DFT results

1. GaNbC2 (P63mc): PET-OMAD-S (machine-learned potential) bulk modulus 160 GPa
2. Al2Ga4SbAs5 (P3m1): GFN1-xTB (tight binding) bulk modulus 59 GPa
3. Sc3LuN (Pm-3m): PBEsol bulk modulus 86 GPa
4. cubic perovskite SnPbO3: PBE+U bulk modulus 146 GPa